Computed values

Within DFT (r2SCAN), tetragonal thallium indium telluride is found to have a mass density of 6.99 g/cm³, an energy above the convex hull of competing phases of -72 meV atom⁻¹ and a cohesive energy of 2.75 eV per atom.
Al3GeSe2 (space group P31m) was studied in DFT (r2SCAN), where its mass density equals 3.53 g/cm³, its energy above the convex hull of competing phases equals 111 meV atom⁻¹, its cohesive energy equals 3.77 eV per atom and its DOS at EF equals 0.14 per eV per atom.
InNaK2Sb2 (space group Ibam) was studied in r²SCAN+rVV10, where its mass density equals 3.77 g/cm³, its energy above the convex hull of competing phases equals 16 meV atom⁻¹ and its cohesive energy equals 2.47 eV per atom. Experiment gives InNaK2Sb2 (phase not stated) a density of 3.784 g/cm³ (calculated from X-ray cell).
Mo3Zr2C5 (space group P-6m2) was studied in DFT (LDA), where its mass density equals 8.14 g/cm³, its energy above the convex hull of competing phases equals 30 meV atom⁻¹ and its DOS at EF equals 0.20 per eV per atom.
Within DFT (r2SCAN), Mg5Li2N4 (space group I-42m) is found to have a mass density of 2.57 g/cm³, an energy above the convex hull of competing phases of 74 meV atom⁻¹ and a cohesive energy of 3.58 eV per atom.
Sc3Sb2N2 (space group R-3m) was studied in DFT (r2SCAN), where its mass density equals 5.33 g/cm³, its cohesive energy equals 5.25 eV per atom and its DOS at EF equals 0.212 per eV per atom.
Within hybrid DFT (HSE06), Cu16La7PbO32 (space group P1) is found to have a mass density of 6.77 g/cm³ and an energy above the convex hull of competing phases of 31 meV atom⁻¹.
Ti22N29 (space group C2/m) was studied in DFT (r2SCAN), where its mass density equals 4.61 g/cm³, its energy above the convex hull of competing phases equals 73 meV atom⁻¹, its cohesive energy equals 6.39 eV per atom and its DOS at EF equals 0.06 per eV per atom.
GaZn16Ge15N32 (space group P1) was studied in DFT (r2SCAN), where its mass density equals 6.06 g/cm³, its energy above the convex hull of competing phases equals 20 meV atom⁻¹, its cohesive energy equals 4.03 eV per atom and its DOS at EF equals 0.18 per eV per atom.
Within r²SCAN+rVV10, Pt2TaS4 (space group C2/m) is found to have a mass density of 7.83 g/cm³, an energy above the convex hull of competing phases of 266 meV atom⁻¹, a cohesive energy of 5.26 eV per atom and a DOS at EF of 0.29 per eV per atom.
Rh4FeMn2Sb (space group I4_1/amd) was studied in DFT (r2SCAN), where its mass density equals 9.90 g/cm³, its energy above the convex hull of competing phases equals 23 meV atom⁻¹, its cohesive energy equals 4.86 eV per atom and its DOS at EF equals 0.28 per eV per atom.
Within r²SCAN+rVV10, osmium tetraphosphide (OsP4) (space group P-1) is found to have a mass density of 6.43 g/cm³ and a cohesive energy of 4.81 eV per atom. When OsP4 (r (CdP4 type), P21/c) is measured, the density is 6.78 g/cm³ (298 K, X-ray density).
Within DFT (r2SCAN), Ga4CuLi3S8 (space group P-4) is found to have a mass density of 3.30 g/cm³, an energy above the convex hull of competing phases of 4 meV atom⁻¹ and a cohesive energy of 3.79 eV per atom.
Within DFT (r2SCAN), Pd3Ni3Ta2 (space group P2_1/m) is found to have a mass density of 12.98 g/cm³, an energy above the convex hull of competing phases of 55 meV atom⁻¹, a cohesive energy of 5.63 eV per atom and a DOS at EF of 0.34 per eV per atom.
RbH6N7O21 (space group R3) (spin-restricted) was studied in r²SCAN+rVV10, where its mass density equals 2.11 g/cm³ and its cohesive energy equals 3.66 eV per atom.
Within r²SCAN+rVV10, Ag3SF (space group P1) is found to have a mass density of 7.62 g/cm³, an energy above the convex hull of competing phases of -17 meV atom⁻¹ and a cohesive energy of 3.27 eV per atom.